DFT results

compound, space group, case, theory, remark, result
Ir(211) with adsorbed CH₃CH₂CH₂CH₂, -, -, optB88-vdW//rev-vdW-DF2, the same calculation in rev-vdW-DF2 missed its lab check, "E_f (vs. CH₄(g), H₂(g)) 1.39 eV"
silicon vacancy (V_Si) in the vicinity of the Si(001)-HfO₂ interface, -, "on the Si side, 1.7 Å from interface 1 (HfO₂ on the top (001) face of Si), site with 4 Si nearest neighbors", TASK, one site in one model; a metastable level in HSE06; not converged with the cell's size; the same calculation in HSE06 missed its lab check, "E(0/-1) − EV, with EV of Si 0.60 eV"
reaction H2* + Cl* → HCl* + H* on Si-terminated hexagonal MoSi2(10-11), -, -, harmonic transition-state theory on rev-vdW-DF2, this method missed its lab check on barriers; the surface itself rearranges, "log10 k_fwd (s⁻¹ per site, unit coverages) at 200 °C -2.5; log10 k_fwd (s⁻¹ per site, unit coverages) at 300 °C -0.5; log10 k_fwd (s⁻¹ per site, unit coverages) at 400 °C 0.9; 300 °C reverse rate constant per site at unit coverages, log10(k/s⁻¹) 7.3"
wurtzite-type GaN with boron substituted on 16.7% of the cation sites, -, "(0001) film, -2% epitaxial strain, one Ga₄₀B₈N₄₈ SQS supercell, single-domain state", LDA, not checked against measurements, "piezoelectric stress constant e33 -0.21 C m⁻²; piezoelectric stress constant e31 -0.66 C m⁻²; piezoelectric stress constant e15 -0.39 C m⁻²; effective thin-film piezoelectric coefficient e31,f -0.61 C m⁻²"
tetragonal AgLi, "I4₁/amd, tetragonal", crystal structure from r2SCAN, GGA-PBEsol, the lattice has imaginary phonons at 295 K in one or more functionals, average Fermi velocity 9.60 ×10⁵ m/s
rhombohedral lithium tantalate (LiTaO₃), "R3c, rhombohedral", "LiNbO₃-type, uniaxial tension along [101̄0], other stress components relaxed", r²SCAN, -, volume strain εV in tension at ε = 1% 0.6 %; volume strain εV in tension at ε = 2.5% 1.6 %; volume strain εV in tension at ε = 5% 3.3 %; volume strain εV in tension at ε = 7.5% 5.0 %; volume strain εV in tension at ε = 8.8% 6.0 %; volume strain εV in tension at ε = 9.5% 6.8 %
amorphous InGaZnO₄, -, "O atom (bonded to 2 In, 1 Ga and 1 Zn; 3.37 Å from the defect) at interstitial H (charge +1; as a hydroxyl; nearest metals In at 2.5 Å, In at 2.7 Å, Ga at 2.7 Å, Ga at 2.9 Å and In at 3.1 Å)", r²SCAN, "such values missed their lab check; a learned potential made the glass; the sign means little, as η is near 1", ¹⁷O C_Q -1.10 MHz; electric field gradient asymmetry parameter 0.94
electron attachment to an isolated Si(OH)₂ molecule with dissociation into neutral Si(OH) and the OH⁻ anion, -, -, CCSD(T)//ωB97X-D3(BJ), not checked against measurements, minimum energy thermochemically required for the reaction at 0 K 3.60 eV